With rMS-RPBEl, we obtain for TiMnFe2Ir2Al2 (space group #82) a near-Fermi-level density of states (DOS, window half-width ≈ 0.4 eV) of 0.447 states/eV per atom, a degree of spin polarisation around EF of 70.48 % and a maximum atom-resolved spin moment of 3.141 μ_B.
Calculations on B1-MoN (space group #225) with SevenNet-0 (machine-learned potential) yield an energy relative to the P63/mmc phase of 237.6 meV per atom.
With r2SCAN, we obtain for TaPt3 (space group #221) (ε_biax = +2% in the (110) plane, all other strains zero) a near-Fermi-level density of states (DOS, window half-width ≈ 0.2 eV) of 1.260 states/eV per atom, a mean Fermi velocity ⟨vF⟩ of 2.490 10⁵ m/s and a mean in-plane stress σ∥ (positive = tensile) of 10.92 GPa.
With r2SCAN+SOC, we obtain for SrMoF6 (space group Fm-3m) a magnetization M of 0.25 μB/atom.
With r2SCAN, we obtain for NbCu7 (space group #225) an elastic stiffness c44 of 88.69 GPa, a maximum atom-resolved spin moment of 1.045 μ_B, a polycrystalline Poisson's ratio ν (Hill average) of 0.326, a vL (polycrystal) of 5.128 km s⁻¹, a vt (polycrystal) of 2.606 km s⁻¹ and a Debye characteristic temperature from elastic data of 373.4 K.
With WC, we obtain for CaZnSeTe (space group #160) a lowest zone-centre optic mode frequency (negative when imaginary) of 17.47 1/cm.
Calculations on Li2LaNi (space group #63) with PBEsol yield a volume of 19.7 A^3/atom.
Calculations on Hf5S2Se6Te2 (space group #156) (-1.2% (0001) biaxial strain) with r2SCAN+D3(BJ) yield a strain perpendicular to the (0001) plane of 0.539 %.